r2SCAN-D4//ωB97X-D3(BJ) predicts that the gas-phase dissociative electron attachment e⁻ + SiMe3(NHMe) → SiMe3 + NHMe⁻ (remark: not checked against measurements) has an Eth (thermochemical, 0 K) of 3.75 eV.